Calculated properties

| Compound | Space group | lab value | Functional | Result |
|---|---|---|---|---|
| Ti5FeRh4 | P4/mmm, tetragonal | - | DFT (r2SCAN) | interband ε2 averaged over 800–2500 nm 44 |
| YRhGe2 | R-3m, rhombohedral | - | DFT (r2SCAN) | volume per atom 18.6 Å3/atom |
| Sc2MgIn2 | P4/mbm, tetragonal | - | DFT (r2SCAN) | Drude plasma energy ħΩ_p 3.25 eV; Fermi-surface rms average of vF 3.84 ×10⁵ m/s; bulk resistivity × electron mean free path 18.8 ×10⁻¹⁶ Ω m²; smallest principal plasma frequency 2.98 eV; maximum plasma frequency 3.74 eV; figure of merit ρλ along the optimal transport axis 13.5 ×10⁻¹⁶ Ω m² |
| LaMn4Si2 | Cmmm, orthorhombic | - | DFT (r2SCAN) | nearest-neighbour spacing d(Si–Si) 2.49 Å; shortest Mn–Si bond length 2.56 Å; shortest La–Si bond length 3.20 Å |
| LiCoGa5 | P4/mmm, tetragonal | - | DFT (r2SCAN) | volume per atom 15.1 Å3/atom |
| Sc4Co2NiGa | R-3m | - | DFT (r2SCAN) | reflection dip wavelength λ_dip 400 nm; reflectivity at the bottom of the spectral dip 42 % |
| Zr2Ru5InB2 | P4/mbm, tetragonal | - | DFT (r2SCAN) | unscreened intraband plasma energy 3.31 eV; lowest unscreened intraband plasma energy over electric-field directions 2.60 eV; lowest plasmon energy 14.05 eV; fraction of incident sunlight absorbed by an opaque specimen 48 %; fraction of daylight transmitted by a 10-nm-thick film 22 %; hyperbolic bandwidth 0.00 eV |
| C4H16Ga2MnN4S4 | C2/c, monoclinic | - | hybrid DFT (HSE06) | calculated E_gap 4.13 eV |
| Cu2Ag4Au5 | Pbam | - | DFT (r2SCAN) | shortest Cu–Au bond length 2.62 Å; shortest Cu–Ag bond length 2.73 Å; nearest-neighbour spacing d(Ag–Ag) 2.86 Å; nearest-neighbour spacing d(Au–Au) 2.86 Å |
| CoAsS | Pmn21, orthorhombic | CoAsS (cobaltite, Pca21): density = 6.33 g/cm³ (natural mineral) | DFT (r2SCAN) | shear modulus 110 GPa; Young's modulus 262 GPa; Poisson ratio 0.19; density ρ 6.25 g/cm^3; bulk modulus B 141 GPa; Ranganathan–Ostoja-Starzewski anisotropy index 0.29 |
| LaSbO2Se | Cmcm, orthorhombic | - | DFT (r2SCAN) | energy above hull (E_hull) 47 meV atom⁻¹; cohesive energy 5.19 eV/atom; density ρ 6.69 g/cm^3; ΔEf with SOC -2.243 eV/atom |
| CsCuZrS3 | Cmcm, orthorhombic | - | r2SCAN + spin-orbit coupling | SOC-induced valence-band spin splitting 0.00 meV; valence-band spin-splitting constant 0.00 eV Å; CB spin splitting 0.00 meV; SOC-induced spin-splitting parameter α (conduction band) 0.00 eV Å |